With r²SCAN+rVV10, we obtain for one NH3 molecule in amorphous As2Se3 (at one cell's lowest site, centred 2.76 Å from the nearest atom of the undisturbed glass, closest contact N to As 2.42 Å, at rest) (remark: a learned potential made the glass) a harmonic wavenumber ν̃ of the highest-frequency guest mode in a rigid glass matrix of 3510 cm⁻¹, a 2nd highest harmonic frequency from the guest-only partial Hessian of 3500 cm⁻¹, a 3rd highest harmonic eigenfrequency of the guest with the glass immobilised of 3390 cm⁻¹, a 4th highest harmonic eigenfrequency of the guest with the glass immobilised of 1620 cm⁻¹, a 5th highest harmonic eigenfrequency of the guest with the glass immobilised of 1600 cm⁻¹ and a 6th highest harmonic eigenfrequency of the guest with the glass immobilised of 1160 cm⁻¹. Calculations on one Ar atom in amorphous CaMgSi2O6 (at one cell's bottleneck, in a ring of 1 Ca, 2 Mg, 3 Si and 6 O atoms, centred 1.12 Å from the nearest atom of the undisturbed glass, closest contact Ar to O 2.60 Å, at the transition state) with r²SCAN+rVV10 (remark: a learned potential made the glass; bonds of the glass change) yield a harmonic wavenumber ν̃ of the highest-frequency guest mode in a rigid glass matrix of 240 cm⁻¹ and a 2nd highest harmonic frequency from the guest-only partial Hessian of 190 cm⁻¹.